r2SCAN+rVV10 gives P solute at the Ir(111)∥BLG coincidence-lattice interface (preferred site, 1 solute/0.83 nm², 13:16 surface cells, twisted by 13.9°, graphene strained by -0.5% and -0.5% in plane) (remark: an idealized interface, with no sites tried inside the graphene) a shortest P-Ir distance from the solute of 2.20 angstrom, a shortest P-C distance from the solute of 2.40 angstrom, a Bader charge of the P solute of 0.36 e, a Hirshfeld magnetic moment of the P solute of 0.00 μB and a volume of the Voronoi polyhedron around the P solute of 15.6 Å³.